DD-PBE0 on HSE06 geometries run on wurtzite GaN, K_Ga, charge -1, spin 1/2, about Cs symmetry, nucleus: Ga with 4 N at 1.94 to 1.98 Å, 4.95 Å from the atom with the most spin finished: e²qQ/h for ⁶⁹Ga = 4.49 MHz, spin density integrated over the atom's Voronoi cell = 0.000 electrons